With r2SCAN+rVV10, we obtain for P2/c YTaO4(001) on P21 HfZrO4(10-2) [ferroelectric hafnia (210)] a separation work of 1.77 J/m², a minimum interfacial distance of 2.10 Å and an interfacial dipole of 0.0270 eV.
Calculations on cubic indium phosphide (110) covered by γ-Sr₂GeSe₄ (010) with r2SCAN+rVV10 yield a separation work of 0.767 J/m², a minimum interfacial distance of 2.77 Å and an interfacial dipole of -1.64 eV.
With r2SCAN+rVV10, we obtain for orthorhombic magnesium heptaboride (001) covered by rhombohedral indium monoselenide (0001) a separation work of 0.340 J/m², a minimum interfacial distance of 2.80 Å and an interfacial dipole of 0.161 eV.
With r2SCAN+rVV10, we obtain for orthorhombic antimony selenide (100) covered by cubic indium arsenide (100) a separation work of 0.287 J/m², a minimum interfacial distance of 2.85 Å and an interfacial dipole of 0.293 eV.
With r2SCAN+rVV10, we obtain for cubic lithium antimonide (100) covered by cubic titanium nitride (100) (remark: this method failed a lab check: work of separation) a separation work of 0.968 J/m².
With r2SCAN+rVV10, we obtain for indium monoselenide (0001) (P-6m2) covered by β-Zr₂N₂S (0001) a separation work of 0.280 J/m², a minimum interfacial distance of 3.34 Å and an interfacial dipole of 0.00485 eV.
Calculations on CrB-type nickel monoboride (110) covered by monoclinic zirconium tritelluride (001) with r2SCAN+rVV10 yield a separation work of 1.60 J/m², a minimum interfacial distance of 2.50 Å and a Φ(ZrTe₃) − Φ(NiB) of 0.0171 eV.
With r2SCAN+rVV10, we obtain for I4/mcm Ta2B(211) on Fm-3m VH2(110), fit 2 a separation work of 3.84 J/m², a minimum interfacial distance of 1.90 Å and a Φ(Ta₂B) − Φ(VH₂) of 0.695 eV.